DFT results

HfCl₄ adsorbate on the clean (110) surface of copper, coverage 0.93 × 10¹⁴ cm⁻², molecular state by vdW-DF2 (remark: the same calculation in r2SCAN+rVV10 missed its lab check) -> adsorption energy E_ads (negative = exothermic) -0.69 eV
CH3NCH2 adsorbed on Si-terminated C54-TiSi2(111) by RPBE//rev-vdW-DF2 (remark: the same calculation in rev-vdW-DF2 missed its lab check) -> E_ads (negative if bound) -0.77 eV, formation energy taking CH₄(g), NH₃(g) and H₂(g) as reference states 2.55 eV
β-Si₃N₄(0001) surface bearing 6.0 NH₂ and 6.0 NH per nm², with adsorbed HF, coverage 0.67 × 10¹⁴ cm⁻², molecular state by RPA+rSE@PBEsol//r2SCAN+rVV10 (remark: not checked against measurements) -> adsorption energy E_ads (negative = exothermic) -0.70 eV
aniline adsorbed on hydroxylated wurtzite ZnO(0001), with 5.6 bridging OH per nm², coverage 0.92 × 10¹⁴ cm⁻², molecular state by ωB97M-V//r2SCAN+rVV10 (remark: not checked against measurements; the slab has an unscreened polarization field; a bond of the surface opens) -> adsorption energy E_ads (negative = exothermic) -1.67 eV
imidazole adsorbed on 4H-SiC(0001), with one OH on each top Si atom, coverage 1.02 per nm², intact by ωB97M-V//r2SCAN+rVV10 (remark: not checked against measurements; an idealized termination) -> adsorption energy E_ads (negative = exothermic) -0.51 eV
C₂H₂ on CO-precovered Rh(111) (6.0 CO/nm²), slab cell with a surface area of 1.01 nm² by RPBE//rev-vdW-DF2 (remark: the same calculation in rev-vdW-DF2 missed its lab check on clean surfaces) -> E_ads (negative if bound) -1.91 eV, adsorption energy relative to that on the clean surface (positive = destabilized) 0.18 eV
adsorbed SiI₄ on Si-terminated CoSi₂(111) by optB88-vdW//rev-vdW-DF2 (remark: the same calculation in rev-vdW-DF2 missed its lab check) -> E_ads (negative if bound) -0.86 eV, formation energy taking HI(g), SiH₄(g) and H₂(g) as reference states -3.60 eV
phenol adsorbed on α-cristobalite SiO2(101) with 2.4 OSiMe3 and 2.4 OH per nm², coverage 0.61 × 10¹⁴ cm⁻², molecular state by ωB97M-V//r2SCAN+rVV10 (remark: not checked against measurements; distant slab atoms move, so it may depend on the cell's size; one of several forms of this termination) -> adsorption energy E_ads (negative = exothermic) -0.96 eV
NH3 adsorbed on a free monolayer of h-BN, coverage 0.74 per nm², intact by HSE06-D3//r2SCAN+rVV10 (remark: not checked against measurements) -> adsorption energy E_ads (negative = exothermic) -0.13 eV
CH(CH₂CH₃)CH₂CH₂CH₂CH₂CH₂ ring adsorbed on Ru(0001) by r2SCAN+rVV10//rev-vdW-DF2 (remark: the same calculation in rev-vdW-DF2 missed its lab check) -> E_ads (negative if bound) -1.17 eV, energy of formation from CH₄(g) and H₂(g) 4.54 eV
WF₆/hydroxylated m-HfO₂(1̄11), OH density 2.3 nm⁻² terminal and 2.3 nm⁻² bridging, coverage 0.76 × 10¹⁴ cm⁻², molecular state by RPA+rSE@PBEsol//r2SCAN+rVV10 (remark: not checked against measurements) -> adsorption energy E_ads (negative = exothermic) -2.44 eV
acetylacetone (Hacac) adsorbed on the Mo(111) surface, Hacac: acetylacetone (enol) by optB88-vdW//rev-vdW-DF2 (remark: the same calculation in rev-vdW-DF2 missed its lab check) -> E_ads (negative if bound) -2.52 eV, formation energy taking CH₄(g), H₂O(g) and H₂(g) as reference states 2.71 eV
NMe3 adsorbed on Si(100)-(2×1), with one Cl on each dimer atom, coverage 0.85 per nm², intact by ωB97M-V//r2SCAN+rVV10 (remark: not checked against measurements) -> adsorption energy E_ads (negative = exothermic) -0.29 eV
HNEtMe adsorbed on bare monoclinic ZrO2(-111), coverage 0.75 × 10¹⁴ cm⁻², molecular state by rev-vdW-DF2//r2SCAN+rVV10 -> adsorption energy E_ads (negative = exothermic) -1.41 eV
HfCl4 adsorbed on fluorinated α-Al2O3(0001), with 15.3 bridging F per nm², coverage 0.73 per nm², intact by RPA@PBEsol//r2SCAN+rVV10 (remark: not checked against measurements) -> adsorption energy E_ads (negative = exothermic) -0.24 eV
MgCp2 adsorbed on bare anatase TiO2(101), coverage 0.86 × 10¹⁴ cm⁻², molecular state by RPBE-D3//r2SCAN+rVV10 (remark: not checked against measurements; partly dissociated, with a bond stretched by over 18%) -> adsorption energy E_ads (negative = exothermic) -1.20 eV
NH₂ on amorphous InGaZnO₄ with 6.9 OH/nm², coverage 0.86 × 10¹⁴ cm⁻², molecular state by r2SCAN+rVV10 (remark: not checked against measurements; one small patch, and a learned potential made the glass; the surface is metastable, as it has a lower form; a bond of the surface opens) -> adsorption energy E_ads (negative = exothermic) -0.99 eV
BH₃ adsorbed on clean Ge(100)-(2×2), primitive cell, buckled dimers, coverage 0.78 × 10¹⁴ cm⁻², molecular state by r2SCAN+rVV10 (remark: this method missed its lab check; counts from the monomer, though the vapour can be largely dimers) -> adsorption energy E_ads (negative = exothermic) -1.49 eV
CH₃OH adsorbate on Ir(111) precovered with ethylcyclopentadienyl at an areal density of 1.9 nm⁻², slab cell with a surface area of 1.61 nm² by RPBE//rev-vdW-DF2 (remark: the same calculation in rev-vdW-DF2 missed its lab check on clean surfaces) -> E_ads (negative if bound) 0.18 eV
TiF4 adsorbed on bare Co(0001), coverage 1.19 per nm², intact by vdW-DF2 (remark: the same calculation in r2SCAN+rVV10 missed its lab check) -> adsorption energy E_ads (negative = exothermic) -0.12 eV
CF₂* on β-Ga₂O₃(010) fluorinated with 2.9 on-top and 8.7 bridging F per nm², coverage 0.73 × 10¹⁴ cm⁻², molecular state by HSE06-D3//r2SCAN+rVV10 (remark: not checked against measurements; the surface is metastable, as it has a lower form; a bond of the surface opens) -> adsorption energy E_ads (negative = exothermic) -1.76 eV
HfCp2Cl2 adsorbed on diamond(100)-(2×1), with one H on each dimer atom, coverage 0.99 per nm², intact by rev-vdW-DF2//r2SCAN+rVV10 (remark: not checked against measurements) -> adsorption energy E_ads (negative = exothermic) -0.54 eV
Mo(CO)₆ bound to hydroxylated bixbyite-phase Y₂O₃(111), areal density of bridging OH 3.1/nm², coverage 0.52 × 10¹⁴ cm⁻², molecular state by r2SCAN+rVV10 (remark: not checked against measurements; a bond of the surface opens) -> adsorption energy E_ads (negative = exothermic) -1.60 eV
RuCl₂(CO)₃ adsorbed on Ru/Si-terminated CsCl-type RuSi(110) by optB88-vdW//rev-vdW-DF2 (remark: the same calculation in rev-vdW-DF2 missed its lab check) -> E_ads (negative if bound) -3.10 eV, formation energy (reference states: Ru(s), CH₄(g), H₂O(g), HCl(g), H₂(g)) 2.51 eV
CO on the γ-TiAl(110) surface terminated by Al by optB88-vdW//rev-vdW-DF2 (remark: the same calculation in rev-vdW-DF2 missed its lab check) -> E_ads (negative if bound) -1.58 eV, formation energy taking CH₄(g), H₂O(g) and H₂(g) as reference states 1.05 eV
NH₃ on Al-terminated θ-CuAl₂(001) by r2SCAN+rVV10//rev-vdW-DF2 (remark: the same calculation in rev-vdW-DF2 missed its lab check) -> E_ads (negative if bound) -1.02 eV
SiH₂I₂ on W(110) bearing a (2×1) half layer of O at threefold sites, coverage 0.88 × 10¹⁴ cm⁻², molecular state by r2SCAN+rVV10 (remark: not checked against measurements; at best metastable, as a reacted form is lower in r2SCAN+rVV10) -> adsorption energy E_ads (negative = exothermic) -0.81 eV
iPrOH adsorbed on bare Ti(0001), coverage 0.84 × 10¹⁴ cm⁻², molecular state by r2SCAN+rVV10 (remark: this method missed its lab check; the slab's magnetism is unchecked; the slab's magnetism is probably much exaggerated; at best metastable, as a reacted form is lower in r2SCAN+rVV10) -> adsorption energy E_ads (negative = exothermic) -1.03 eV
AlMe2Cl adsorbed on bare zinc-blende ZnS(110), coverage 0.82 per nm², intact by rev-vdW-DF2//r2SCAN+rVV10 (remark: the same calculation in r2SCAN+rVV10 missed its lab check; counts from the monomer, though the vapour can be largely dimers) -> adsorption energy E_ads (negative = exothermic) -1.37 eV
CF₂ on clean AlN(101̄0), coverage 1.08 × 10¹⁴ cm⁻², molecular state by RPBE-D3//r2SCAN+rVV10 (remark: not checked against measurements; at best metastable, as a reacted form is lower in r2SCAN+rVV10) -> adsorption energy E_ads (negative = exothermic) -2.36 eV
CO₂ on clean MgO(100), coverage 0.71 × 10¹⁴ cm⁻², molecular state by RPBE-D3//r2SCAN+rVV10 -> adsorption energy E_ads (negative = exothermic) -0.31 eV
adsorbed TaF₄ on Si-terminated TaSi₂(101̄2) by r2SCAN+rVV10//rev-vdW-DF2 (remark: the same calculation in rev-vdW-DF2 missed its lab check) -> E_ads (negative if bound) -2.52 eV, formation energy w.r.t. Ta(s) + HF(g) + H₂(g) -5.66 eV